DFT results

| compound | space group | functional | result |
|---|---|---|---|
| CrTaNb4N6 | No. 156 | MACE-MPA-0 (machine-learned potential) | elastic modulus C44 34.79 GPa; Poisson's ratio (Hill) 0.361 |
| Cd2BeS2Se | P3m1 | PET-OMat-S (machine-learned potential) | elastic modulus C44 19.47 GPa |